First-principles data

[rev-vdW-DF2] orthorhombic WMoN2 in Imm2, No. 44, (100) face, 7.2-Å-thick slab: electronic density of states near the Fermi level (within about 0.2 eV) = 0.645 states/eV per atom
[GGA-PBE] zinc-blende CoN: electronic density of states near the Fermi level (within about 0.2 eV) = 0.755 states/eV per atom, average band velocity magnitude at E_F = 4.825 10⁵ m/s
[LDA] NiH in Fm-3m, (110) surface, 6.5 Å film: electronic density of states near the Fermi level (within about 0.2 eV) = 0.659 states/eV per atom
[GGA-PBE] orthorhombic NiSi in Pmmn, No. 59, (100) face, 10.4-Å-thick slab: electronic density of states near the Fermi level (within about 0.2 eV) = 0.382 states/eV per atom